First-principles data

Task: estimate the r2SCAN+rVV10 result for the reaction HfCl4 → HfCl3* + Cl* at a full inhibitor layer of pinacolborane (bound by HBpin → BC6H12O2* + ½ H2; 2.7 per nm²), less one molecule per cell, on clean Cu(111) (slab cell with a surface area of 1.48 nm²) (remark: not checked against measurements; the inhibitors move aside, over an unknown barrier).
Answer: adsorbed-product state energy with respect to the isolated reactants -1.99 eV

Q: What does optB88-vdW//r2SCAN+rVV10 give for the reaction [C6H6N]* + MoO2Cl2 → Cl* + [C6H6N]MoO2Cl at a full inhibitor layer of aniline (bound by aniline + NH2* → C6H6N* + NH3; 3.8 per nm²), less one molecule per cell, on amino-functionalized HfO2(001) (monoclinic phase, μ-NH2 coverage 3.8/nm², μ-OH coverage 3.8/nm²) (slab cell with a surface area of 1.06 nm²) (remark: not checked against measurements; in the adsorbed product the ligand only bridges to the surface; the slab has a lower form)?
A: The adsorbed-product state energy with respect to the isolated reactants is -1.20 eV.

Q: What does rev-vdW-DF2//r2SCAN+rVV10 give for the reaction [C2H6N]* + WCl5 → Cl* + [C2H6N]WCl4* at a full inhibitor layer of bis(dimethylamino)dimethylsilane (bound by SiMe2(NMe2)2 → SiC4H12N* + C2H6N*; 1.1 per nm²) on pristine TiN(100) (slab cell with a surface area of 1.78 nm²) (remark: not checked against measurements; in the adsorbed product the ligand only bridges to the surface; its electronic state is in doubt; other bonds change too)?
A: The adsorbed-product state energy with respect to the isolated reactants is -4.07 eV.

Q: What does ωB97M-V//r2SCAN+rVV10 give for the reaction Ru(C6H6)* + H2 → RuH(C6H6·H)* on hydroxylated monoclinic ZrO2(-111), with 4.5 bridging OH per nm², carrying the product of Ru(C6H6)(chd) → Ru(C6H6)* + chd (slab cell with a surface area of 1.33 nm²) (remark: not checked against measurements; the path runs on past a lower product)?
A: The adsorbed-product state energy with respect to the isolated reactants is -0.08 eV.